DFT results

Calculations on Zn2OSe [I-42d, no. 122] (put: acceptor, on: cation, density: saturated, kelvin: 300, level: hse06) with the equilibrium of acceptors and holes (r2SCAN, with HSE06's dopant levels and band edges) yield a log₁₀ of the hole density p (cm⁻³) at 300 K of 6.8, a log₁₀(incorporated acceptor concentration/cm⁻³) of 19.1 and an E_F − E_VBM (T = 300 K) of 0.81 eV.
With py-sc-fermi, on r2SCAN's energies with HSE06's band edges, we obtain for MgZnSeS [P3m1, no. 156] a log₁₀ of the hole density p (cm⁻³) at 300 K of 9.4.
Calculations on MgCdSeS [P3m1, no. 156] with py-sc-fermi, on r2SCAN's energies with HSE06's band edges yield a log₁₀ of the hole density p (cm⁻³) at 300 K of 15.3.